Computed values

1. Cu2ZnSnTe2Se2 (space group C2): r2SCAN+rVV10 average second-order on-site IFC of Cu atoms 69 N/m, average second-order on-site IFC of Zn atoms 86 N/m, average second-order on-site IFC of Sn atoms 156 N/m, average second-order on-site IFC of Te atoms 128 N/m, average second-order on-site IFC of Se atoms 128 N/m